{"formula": "Si(NH3)2F4", "sg": "P21/c", "xc": "HSE06", "computed band gap [eV]": 8.87}
{"formula": "CsCl3", "sg": "Pnma", "xc": "r2SCAN+rVV10", "field gradient Vzz (Cs) [×10²¹ V/m²]": 3.39, "field gradient's asymmetry (Cs)": 0.49, "quadrupole coupling size (Cs) [MHz]": 0.281, "highest NQR line (Cs) [MHz]": 0.059}
{"formula": "VWRh6", "sg": "P4/mmm", "xc": "r2SCAN", "states at Fermi level with spin-orbit coupling [per eV per atom]": 0.58, "cohesive energy with spin-orbit coupling [eV/atom]": 5.80}
{"formula": "Mg8In2Ga", "sg": "C2/m", "xc": "r2SCAN", "electrons per atom (filled shells, In 5s)": 1.6, "band centre from the Fermi level (filled shells, In 5s) [eV]": -5.55, "electrons per atom (filled shells, In 5p)": 3.3, "band centre from the Fermi level (filled shells, In 5p) [eV]": -2.79, "electrons per atom (filled shells, Ga 4s)": 1.7, "band centre from the Fermi level (filled shells, Ga 4s) [eV]": -6.10}
{"formula": "SrCd2Sb2", "sg": "P-3m1", "xc": "r2SCAN+rVV10 shifted to the HSE06 gap", "refractive index at long wavelengths": 3.52, "electronic permittivity": 12.4, "refractive index at 589 nm": 4.22, "birefringence at long wavelengths": 0.193, "birefringence at 589 nm": 0.004, "onset of direct absorption at 1 per μm [eV]": 0.85}
{"formula": "Sr2Bi3", "sg": "Pnna", "xc": "r2SCAN+rVV10", "nearest neighbours (Bi–Bi) [Å]": 3.09, "nearest neighbours (Sr–Bi) [Å]": 3.41}
{"formula": "LaRhSi2", "sg": "P21/m", "xc": "r2SCAN", "mean Bader basin volume (La) [Å³]": 21.4, "mean Bader basin volume (Rh) [Å³]": 20.3, "mean Bader basin volume (Si) [Å³]": 17.4}
{"formula": "Nb12PdIn3", "sg": "Pmmm", "xc": "r2SCAN", "mean Bader basin volume (Nb) [Å³]": 17.6, "mean Bader basin volume (Pd) [Å³]": 20.6, "mean Bader basin volume (In) [Å³]": 20.6}
{"formula": "V2CoSi", "sg": "Ama2", "xc": "r2SCAN", "mean Bader basin volume (V) [Å³]": 10.1, "mean Bader basin volume (Co) [Å³]": 12.5, "mean Bader basin volume (Si) [Å³]": 15.0}
{"formula": "K2Cu(SeO4)2", "sg": "P-1", "xc": "r2SCAN", "volume [Å³ per atom]": 17.9}
{"formula": "GdCu2InO4", "sg": "P-3m1", "xc": "r2SCAN", "electrons per atom (filled shells, Gd 5d)": 1.3, "band centre from the valence band top (filled shells, Gd 5d) [eV]": -3.97, "electrons per atom (filled shells, Gd 4f)": 7.1, "band centre from the valence band top (filled shells, Gd 4f) [eV]": -3.24, "electrons per atom (filled shells, Cu 3d)": 9.6, "band centre from the valence band top (filled shells, Cu 3d) [eV]": -1.06}
{"formula": "Pd3Sn2S2", "sg": "I213", "xc": "HSE06", "computed band gap [eV]": 0.00}
{"formula": "C6H12O2N2", "sg": "P-1", "xc": "r2SCAN+rVV10", "energy of formation [eV per atom]": -0.40}
{"formula": "Ti2Rh2Sn", "sg": "P4/mbm", "xc": "r2SCAN", "field gradient Vzz (Sn) [×10²¹ V/m²]": 8.86, "field gradient's asymmetry (Sn)": 0.00}
{"formula": "Li3LaPu2S6", "sg": "C2/m", "xc": "r2SCAN", "electron mass (along b) [m_e]": 12}
{"formula": "Y3Ag2Al7", "sg": "R-3m", "xc": "r2SCAN", "states at the Fermi level [per eV per atom]": 0.35}